Simulation summary

formula & space group & method & remark & formation energy [eV/atom] \\
\hline
ZnScAl2 & F-43m & HSE06 & doubtful: it includes the strain energy of another functional's geometry & -0.14 \\